According to HSE06, an isolated sheet of ordered Sn0.75Ge0.25S1.25Se0.75 (remark: doubtful: it includes the strain energy of another functional's geometry) has an energy of mixing from Sn4S5Se3 and Ge4S5Se3 as such sheets of 9.850 meV/atom.